MnScTi2O6 (R3); DFT (r2SCAN); B0: 189 GPa
InAlBi2 (I-42d); r2SCAN+rVV10; B0: 42 GPa
VP2O7 (P-1); DFT (r2SCAN); B0: 44 GPa
GeTaMoO6 (P42nm); r2SCAN+U+rVV10; B0: 242 GPa
Zr4Fe6CoAl (P-3m1); DFT (r2SCAN); B0: 131 GPa
NaLa2Th2B (P-3m1); DFT (r2SCAN); B0: 24 GPa
K2BiInS4 (P2/c); r2SCAN+rVV10; B0: 48 GPa
Mn5Ga3 (Cmmm); DFT (r2SCAN); B0: 79 GPa
Cs2BeSiH6 (P3m1); DFT (r2SCAN); B0: 9 GPa
Ti2ZnBi3 (P-4m2); DFT (r2SCAN); B0: 76 GPa
Fe15Pd44Be (P4/m); DFT (r2SCAN); B0: 186 GPa
CaY6Nb6O18 (R-3); DFT (r2SCAN); B0: 136 GPa
Pd3Te4 (C2/m); DFT (r2SCAN); B0: 78 GPa
YCuI4 (C2/m); r2SCAN+D4; B0: 15 GPa
NbNiSn (F-43m); DFT (r2SCAN); B0: 156 GPa
GeSi2O6 (C2/c); DFT (r2SCAN); B0: 25 GPa
CaMg3O4 (R-3m); DFT (r2SCAN); B0: 149 GPa
TiGeF6 (P1); DFT (r2SCAN); B0: 12 GPa
HgBe7Te8 (P1); DFT (r2SCAN); B0: 56 GPa
NiIn2 (Fddd); DFT (r2SCAN); B0: 95 GPa
Na3GaO(O2)2 (P-1); DFT (r2SCAN); B0: 51 GPa
Sc2ZrGa (P4/mmm); DFT (r2SCAN); B0: 74 GPa
HfTi2O6 (C2/m); r2SCAN+rVV10; B0: 189 GPa
ScZrNi6 (P-6m2); DFT (r2SCAN); B0: 172 GPa
G-phase Hf6Pd16Si7; DFT-LDA; B0: 214 GPa
Sc2TaC2 (P-3m1); DFT (r2SCAN); B0: 139 GPa
MgF2 (P2/m); r2SCAN+rVV10; B0: 45 GPa; vs observed: MgF2 (tetragonal, P42/mnm): bulk modulus 101.32 GPa
Cd6Zn(SH)S6Cl (Pmn21); DFT (r2SCAN); B0: 32 GPa
NiPd5 (P4/nmm); DFT (r2SCAN); B0: 187 GPa
MgAl2Te4 (Aem2); r2SCAN+rVV10; B0: 32 GPa
Na2Lu4Si7CP2N16 (Cm); DFT (r2SCAN); B0: 182 GPa
Cu11As (P-3m1); DFT (r2SCAN); B0: 153 GPa